Simulation summary

Calculations on the (001) face of rocksalt PbSe (15.5 Å slab) with WC (remark: doubtful: it includes the strain energy of another functional's geometry) yield a surface energy of 0.3 J/m2. With GGA-PBEsol, we obtain for the (11-20) face of WSiC2 [R3m] (7.7 Å slab) a surface energy of 2.2 J/m2. Calculations on the (001) face of TaLaO4 [C2/m] (14.2 Å slab) with revPBE (remark: doubtful: it includes the strain energy of another functional's geometry) yield a surface energy of 0.8 J/m2. With GGA-PBEsol, we obtain for the (001) face of FeSb2 [Pnnm] (8.3 Å slab) (remark: doubtful: it includes the strain energy of another functional's geometry) a surface energy of 1.2 J/m2.